Calculated properties

Task: estimate the r²SCAN result for V_Ge near the SiO2/Ge(001) interface (4-fold Ge-coordinated site in Ge, 4.9 Å away from interface 1, EF = EV(Ge), μ from elemental Ge) (remark: one site in one model; not converged with the cell's size; not checked against measurements).
Answer: formation energy (q = +1) 3.40 eV, formation energy (q = 0) 2.84 eV, formation energy (q = -1) 2.75 eV, formation energy (q = -2) 2.84 eV and formation energy (q = -3) 3.38 eV

Task: estimate the RPBE//rev-vdW-DF2 result for CH2OH adsorbed on Rh(211) precovered with 1.7 (Cp) per nm² (1.78 nm² cell) (remark: the same calculation in rev-vdW-DF2 missed its lab check on clean surfaces; the search may have missed a lower arrangement of the layer).
Answer: formation energy w.r.t. CH4(g) + H2O(g) + H2(g) 1.51 eV

Q: What does HSE06 give for interstitial H near the interface of SiO2 on the polar faces of 4H-SiC (2.4 Å into the 4H-SiC from interface 2, the C face, (000-1), of 4H-SiC against SiO2, bonded to 1 C + 1 Si at charge +1, bonded to 1 C at charge -1, Fermi level at the VBM of 4H-SiC, against H2 molecules) (remark: one site in one model; involves a charge that breaks a bond of the interface's own; not checked against measurements)?
A: The formation energy (q = 0) is 0.52 eV and the formation energy (q = -1) is 2.60 eV.

Q: What does HISS give for Sn_Ga near the a-SiO2/a-InGaZnO4 interface (model 2) (3.5 Å into the amorphous InGaZnO4 from interface 1, at a site bonded to 4 O, Fermi level at the VBM of amorphous InGaZnO4, against grey Sn and α-Ga) (remark: one site in one model; a hybrid's energy for a metal is a doubtful reference; not checked against measurements)?
A: The formation energy (q = +1) is -1.04 eV.